Crystal; System; Theory; Remark; Stable charge state at the VBM of GaN [e]; Lowest-energy charge state with the Fermi level at the GaN CBM [e]
dangling bond on an N atom bonded to three Ga, near the Al2SiO5–GaN(0001) interface; 1.2 Å into the GaN from interface 2, the N face, (000-1), of GaN against Al2SiO5; r2SCAN meta-GGA; "one site in one model; shallow levels aren't counted"; 1; -1
N3≡Si• dangling bond near the Si3N4/GaN polar-face interfaces; 5.1 Å into the amorphous Si3N4 from interface 2, the N face, (000-1), of GaN against Si3N4; TASK; "one site in one model; shallow levels aren't counted"; 1; -1
a Ga dangling bond (backed by three N) with Si in place of the Ga near the interface of SiO2 on the polar faces of GaN; 0.7 Å into the GaN from interface 1, the Ga face, (0001), of GaN against SiO2; HSE06 hybrid DFT; "one site in one model; shallow levels aren't counted"; 2; 0.00
an N vacancy near the interface of pseudomorphic Al0.25Ga0.75N on GaN(0001); 6.2 Å into the GaN from interface 2, the N face, (000-1), of GaN against Al0.25Ga0.75N, at a site bonded to 4 Ga; TASK; "one site in one model; shallow levels aren't counted"; 1; -1
Ga vacancy near the interface of Al2O3 on GaN(0001); 6.1 Å into the GaN from interface 1, the Ga face, (0001), of GaN against Al2O3, at a site bonded to 4 N; r2SCAN meta-GGA; "one site in one model; shallow levels aren't counted; the defect moves or rebonds away from this site"; 3; -3
interface-adjacent H interstitial at the coherent Al0.5Ga0.5N/GaN(0001) heterointerface; 5.3 Å into the GaN from interface 1, the Ga face, (0001), of GaN against Al0.5Ga0.5N, bonded to 1 N at charge +1, bonded to 3 Ga at charge -1; TASK; "one site in one model; shallow levels aren't counted"; 1; -1
dangling bond on an N atom bonded to three Ga, near the HfO2–GaN(0001) interface; 1.2 Å into the GaN from interface 2, the N face, (000-1), of GaN against HfO2; HISS; "one site in one model; shallow levels aren't counted"; 0.00; -1